Computed values

| crystal | symmetry | system | method | remark | hole effective mass m_h* harmonically averaged over directions [m_0] |
|---|---|---|---|---|---|
| monoclinic BaSr2Zn3O6 | C2 | - | LDA | - | 2.202 |
| monoclinic LaYTa2O8 | P2 | +1.5% shear deformation between [010] and [100] | vdW-DF-cx | - | 2.304 |
| orthorhombic Al5P2As3 | Imm2 | in the Ga5P2As3 lattice | rSCAN | - | 0.405 |
| tetragonal Li2TaNbO6 | P4/m | - | PBE | doubtful | 1.806 |